Calculated properties

At the DFT-r2SCAN level, Zn in bcc Mo at the Σ = 3 symmetric tilt boundary, GB plane (112), rotation axis [11̄0] (substituting for Mo 1.4 Å from the boundary plane, one solute atom per 0.73 nm²) (remark: this method missed its lab check) shows a segregation energy from a substitutional site in bulk Mo (negative if bound) of -0.20 eV.